DFT results

Calculations on potassium scandium sulfide (KScS2) (P-3m1) with DFT-PBEsol yield a static permittivity of 14.5.

With DFT-PBEsol, we obtain for Ti4C3O (Cmmm) an electron-phonon coupling constant λ of 0.365 and an electrons' mean free path at 300 K of 8.125 nm.

Calculations on palladium nickel germanide (PdNi2Ge4) (R-3m) with vdW-DF-C09 yield a density of states within about 0.2 eV of the Fermi level of 0.351 states/eV per atom.

Calculations on Nb4VCrC2N4 (Cm) (+3% biaxial strain in the (100) plane, other dimensions held) with DFT-r2SCAN yield a calculated band gap of 0.00 eV.

With DFT-r2SCAN, we obtain for ordered Mg0.5Cd0.25Zn0.25Te0.75Se0.25 (Pmm2) a calculated band gap of 1.64 eV.

With MS-B86bl, we obtain for cadmium aluminum boride (Cd3AlB8) (P6/mmm) a volume of 10.7 Å³/atom.

With DFT-PBEsol, we obtain for Zr3IrRh2Zn3 intermetallic (P-62m) a bulk modulus of 156 GPa.

With DFT-PBEsol, we obtain for aluminum niobium oxide (AlNbO4) (I-4m2) a hole mass (harmonic mean over directions) of 2.560 m_e, a shear modulus (Hill average) of 66.64 GPa, a Young's modulus (Hill average) of 178.5 GPa, an elastic constant C11 of 364.0 GPa and an elastic constant C12 of 120.0 GPa.